DFT results

the gas-phase reaction CoHBr → Co + HBr was studied in CCSD(T)//PBE0-D3(BJ) (remark: not checked against measurements), where its ΔrH(298 K) equals 195.4 kJ/mol.

the β-Si3N4(0001) surface bearing 6.0 NH2 and 6.0 NH per nm², with adsorbed MoCl5 (undissociated, 0.67 molecules/nm²) was studied in r²SCAN+rVV10 (remark: not checked against measurements; the gap nearly closes, so it's sensitive to the cell and method), where its adsorption energy E_ads (negative = exothermic) equals -1.50 eV.